crystal; symmetry; case; theory; result
GaBNAs; P-6m2; biaxially strained by +1% in the (0001) plane, cell otherwise fixed; r2SCAN+D3(BJ); "average nearest-neighbor distance 1.910 Å; shortest center-to-vertex distance in the B coordination polyhedron 1.910 Å; maximum distance from B to its first-shell neighbors 1.910 Å"
TeO3; R-3c; biaxially strained by -4.5% in the (11-20) plane, cell otherwise fixed; r²SCAN; "average nearest-neighbor distance 1.885 Å; shortest center-to-vertex distance in the O coordination polyhedron 1.877 Å; maximum distance from O to its first-shell neighbors 1.905 Å"
PbGe; P63mc; on the lattice of SnGe; r²SCAN; "average nearest-neighbor distance 2.648 Å; mean distance d_avg of the 4 nearest atoms from the Pb site 2.653 Å"
ZnCd2Se3; P3m1; under uniaxial strain of -3% in the [0001] direction, other dimensions fixed; HSE06; "average nearest-neighbor distance 2.536 Å; shortest center-to-vertex distance in the Cd coordination polyhedron 2.604 Å; maximum distance from Cd to its first-shell neighbors 2.618 Å"
W2PtIr; Amm2; on the lattice of W2PtAg; r²SCAN; "average nearest-neighbor distance 2.774 Å; mean distance d_avg of the 12 nearest atoms from the Ir site 2.821 Å"
delafossite CuInO2; -; under uniaxial strain of +1.5% in the [11-20] direction, other dimensions fixed; HSE06; "average nearest-neighbor distance 1.928 Å; shortest center-to-vertex distance in the Cu coordination polyhedron 1.843 Å; maximum distance from Cu to its first-shell neighbors 1.843 Å"
ScMn2Si2; I4/mmm; constrained to the DyMn2Si2 lattice; PBEsol; "average nearest-neighbor distance 2.471 Å; mean distance d_avg of the 16 nearest atoms from the Sc site 3.079 Å"
W2Se3Te; P3m1; +3% biaxial strain in the (0001) plane, other dimensions held; r2SCAN+rVV10; "average nearest-neighbor distance 2.589 Å; shortest center-to-vertex distance in the Te coordination polyhedron 2.718 Å; maximum distance from Te to its first-shell neighbors 2.718 Å"
rock-salt HfC; Fm-3m; +3% biaxial strain in the (111) plane, other dimensions held; r²SCAN; "average nearest-neighbor distance 2.367 Å; shortest center-to-vertex distance in the C coordination polyhedron 2.367 Å; maximum distance from C to its first-shell neighbors 2.367 Å"
ordered Mg0.6Zn0.4S0.6Se0.4; R3m; constrained to the Cd3Zn2S3Se2 lattice; r²SCAN; "average nearest-neighbor distance 2.455 Å; mean distance d_avg of the 4 nearest atoms from the Mg site 2.527 Å"
Ba2AlSi3; Imm2; constrained to the Ca2AlSi3 lattice; r²SCAN; "average nearest-neighbor distance 2.614 Å; mean distance d_avg of the 12 nearest atoms from the Ba site 3.197 Å"
normal spinel MgAl2O4; -; biaxially strained by -2.4% in the (111) plane, cell otherwise fixed; r²SCAN; "average nearest-neighbor distance 1.888 Å; shortest center-to-vertex distance in the Mg coordination polyhedron 1.897 Å; maximum distance from Mg to its first-shell neighbors 1.912 Å"
open-framework Si (Si24); Cmcm; +1.12% shear strain between [010] and [001]; HSE06; "average nearest-neighbor distance 2.340 Å; shortest center-to-vertex distance in the Si coordination polyhedron 2.334 Å; maximum distance from Si to its first-shell neighbors 2.380 Å"
Sr2Mg2SiGe; P4mm; -2.25% uniaxial strain along [110], other dimensions held; r²SCAN; "average nearest-neighbor distance 2.948 Å; shortest center-to-vertex distance in the Sr coordination polyhedron 3.272 Å; maximum distance from Sr to its first-shell neighbors 3.425 Å"
L12 Pt3Cd; -; biaxially strained by +1.6% in the (001) plane, cell otherwise fixed; r²SCAN; "average nearest-neighbor distance 2.854 Å; shortest center-to-vertex distance in the Pt coordination polyhedron 2.854 Å; maximum distance from Pt to its first-shell neighbors 2.876 Å"
In2Al2NP3; Amm2; constrained to the In2Al2NAs3 lattice; r²SCAN; "average nearest-neighbor distance 2.280 Å; mean distance d_avg of the 4 nearest atoms from the P site 2.501 Å"
CrB-type CaSi; Cmcm; -3% uniaxial strain along [100], other dimensions held; r²SCAN; "average nearest-neighbor distance 2.738 Å; shortest center-to-vertex distance in the Si coordination polyhedron 2.435 Å; maximum distance from Si to its first-shell neighbors 2.435 Å"
MgSiO3 ilmenite; -; under uniaxial strain of +1.5% in the [1-100] direction, other dimensions fixed; r²SCAN; "average nearest-neighbor distance 1.816 Å; shortest center-to-vertex distance in the Mg coordination polyhedron 1.995 Å; maximum distance from Mg to its first-shell neighbors 2.196 Å"
FeNiP; P-62m; +1.8% [11-20]/[0001] shear strain; r²SCAN; "average nearest-neighbor distance 2.256 Å; shortest center-to-vertex distance in the Ni coordination polyhedron 2.193 Å; maximum distance from Ni to its first-shell neighbors 2.285 Å"
Sr2CuIn3; Cm; constrained to the Sr2AuIn3 lattice; r²SCAN; "average nearest-neighbor distance 3.002 Å; mean distance d_avg of the 4 nearest atoms from the Cu site 2.814 Å"
Zr3Ga; Pm-3n; constrained to the Ti3Ga lattice; r²SCAN; "average nearest-neighbor distance 2.602 Å; mean distance d_avg of the 14 nearest atoms from the Zr site 2.938 Å"
Fe2CoPtNi2; P4mm; biaxially strained by -2.4% in the (110) plane, cell otherwise fixed; r²SCAN; "average nearest-neighbor distance 2.468 Å; shortest center-to-vertex distance in the Fe coordination polyhedron 2.438 Å; maximum distance from Fe to its first-shell neighbors 2.563 Å"
CoGe2; Cmce; biaxially strained by +1.5% in the (001) plane, cell otherwise fixed; r²SCAN; "average nearest-neighbor distance 2.469 Å; shortest center-to-vertex distance in the Ge coordination polyhedron 2.466 Å; maximum distance from Ge to its first-shell neighbors 3.022 Å"
HgGaS2; I4/mcm; on the lattice of InGaS2; r²SCAN; "average nearest-neighbor distance 2.456 Å; mean distance d_avg of the 6 nearest atoms from the Hg site 2.970 Å"
TiZrMoIr; F-43m; constrained to the TiTaMoIr lattice; r²SCAN; "average nearest-neighbor distance 2.731 Å; mean distance d_avg of the 8 nearest atoms from the Zr site 2.731 Å"
Ta2CuRuNi2Ga2; C222; constrained to the V2CuRuNi2Ga2 lattice; PBEsol; "average nearest-neighbor distance 2.544 Å; mean distance d_avg of the 12 nearest atoms from the Ta site 2.599 Å"
CaCd3; Pm-3m; constrained to the CaIn3 lattice; PBEsol; "average nearest-neighbor distance 3.278 Å; mean distance d_avg of the 12 nearest atoms from the Cd site 3.278 Å"
monoclinic Cu2SiS3; -; biaxially strained by +3% in the (001) plane, cell otherwise fixed; r²SCAN; "average nearest-neighbor distance 2.208 Å; shortest center-to-vertex distance in the Si coordination polyhedron 2.122 Å; maximum distance from Si to its first-shell neighbors 2.264 Å"
Sr4HfPbO8; P2/m; +2.25% shear strain between [001] and [010]; r²SCAN; "average nearest-neighbor distance 2.241 Å; shortest center-to-vertex distance in the Sr coordination polyhedron 2.484 Å; maximum distance from Sr to its first-shell neighbors 2.929 Å"
LiYCl4; C2/m; under uniaxial strain of +2% in the [010] direction, other dimensions fixed; HSE06+D3; "average nearest-neighbor distance 2.617 Å; shortest center-to-vertex distance in the Li coordination polyhedron 2.628 Å; maximum distance from Li to its first-shell neighbors 2.670 Å"
Ca4Pt2FeNiN2; I4/mmm; biaxially strained by +1.6% in the (001) plane, cell otherwise fixed; r²SCAN; "average nearest-neighbor distance 2.338 Å; shortest center-to-vertex distance in the N coordination polyhedron 1.781 Å; maximum distance from N to its first-shell neighbors 1.787 Å"
Hf3S2SeTe3; R3; biaxially strained by -3% in the (0001) plane, cell otherwise fixed; r2SCAN+D3(BJ); "average nearest-neighbor distance 2.641 Å; shortest center-to-vertex distance in the Hf coordination polyhedron 2.515 Å; maximum distance from Hf to its first-shell neighbors 2.868 Å"